We ran DFT-HSE06 on W(Hf)–Sc(Hf) in baddeleyite-type hafnia (charge +2, spin 1/2, about C1 symmetry, nucleus: Hf with 7 O at 2.04 to 2.25 Å, 2.25 Å from the atom with the most spin) (remark: the isotropic part lacks core polarization) and found that its ¹⁷⁷Hf HFC principal value Aii (lowest in magnitude) is -12.2 MHz, its ¹⁷⁷Hf A-tensor eigenvalue of intermediate magnitude is -13.0 MHz and its hafnium-177 hyperfine interaction tensor eigenvalue farthest from zero is -14.4 MHz.